Calculations on an interstitial C defect in the near-interface region of a SiO<sub>2</sub>/4H-SiC(11-20) stack (2.5 Å into the amorphous SiO2 from interface 2, bonded to 2 O + 1 Si at charge +2, bonded to 2 O + 1 Si at charge -2) with TASK (remark: one site in one model; includes a wider rearrangement of the stack; the defect moves or rebonds away from this site; the same calculation in HSE06 missed its lab check) yield an E<sub>t</sub> − E<sub>v</sub> (+1/0), 4H-SiC of 0.73 eV.